Computed values

When undoped SnS2 (berndtite, P-3m1) is measured, the band gap is 2.1 eV. HSE06+D3(BJ) gives Ta substituting for Sn in 2H-SnS2 (P-3m1) (1 in 9) (remark: doubtful) a computed widest gap near the Fermi level of 1.151 eV and a net spin moment of the cell of 1 μB. r²SCAN predicts that Mo₂CoB₂(100) surface (#71) (11.0 Å film) has a density of states within about 0.2 eV of the Fermi level of 0.671 states/eV per atom. WC predicts that P substituting for O (1-fold site) in RbInW2O8 (P-3m1) (12.5% P) has a net spin moment of the cell of 1 μB and a largest spin moment on one atom of 0.274 μB. r²SCAN gives Pt₂Ag₃(001) surface (#84) (8.0 Å film) a surface energy of 1.45 J/m2. SOGGA gives Zr₂Co₂Al(100) surface (#127) (6.9 Å film) (remark: doubtful: it includes the strain energy of another functional's geometry) a surface energy of 2.35 J/m2. optB88-vdW predicts that Mg₂LaPd₂(100) surface (#139) (8.2 Å film) (remark: doubtful: it includes the strain energy of another functional's geometry) has a surface energy of 1.09 J/m2. r²SCAN gives LaIr₃Ni₂ (#191) a density of states within about 0.4 eV of the Fermi level of 0.865 states/eV per atom. r2SCAN+D3(BJ)-ATM predicts that Ti5AlSn2 (I4/mcm) has an energy of formation of -0.43 eV/atom. r²SCAN predicts that Mn₂ZnGa (#225) has a density of states within about 0.4 eV of the Fermi level of 0.474 states/eV per atom, a spin polarisation near the Fermi level of -36.43 % and a largest spin moment on one atom of 3.743 μB. r2SCAN+SOC gives the point defect Zn_{Al} in Ni₂Cu₃Al₃ (#189) (1 in 9) a density of states within about 0.4 eV of the Fermi level of 0.318 states/eV per atom. HSE06 predicts that Sr₂GeNAs (#11) has a shortest distance between two atoms of 1.848 Å. PBEsol gives Ag₃AsS₄(100) surface (#121) (14.1 Å film) a computed smallest direct gap of 0.752 eV.